First-principles data

HSE06 run on monoclinic SbB3O6 in No. 5 finished: calculated band gap = 5.25 eV
HSEsol run on Al2GeTe in I-42d finished: calculated band gap = 1.53 eV